* amorphous SiO2 film surface with an areal OH density of 4.1/nm², MoO2Cl2 adsorbed on a full inhibitor layer of (dimethylamino)dimethyl(octyl)silane (bound by SiMe2(nOct)(NMe2) + H* → SiC10H23* + C2H7N; 2.8 per nm²), less one molecule per cell,, 1.45 nm² cell, gas at 10 Pa: transition-state theory on HSE06-D3(BJ)//r2SCAN+rVV10 (remark: not checked against measurements; one patch of a glass that a learned potential made; the reference layer relaxed to a lower form; the slab has a lower form; with estimated vibrations) log10 of the equilibrium site occupancy (fraction of sites) by the intact molecule at 400 °C, neglecting reactions -8.4